First-principles data

Ti2MoCo2IrSi3 (space group Pm, #6) | r2SCAN | E_form: -0.71 eV per atom
FePt2Ni (space group I-4m2), (100) surface, 3.7 Å film | HISS (remark: doubtful) | spin polarization near EF: -19.32 %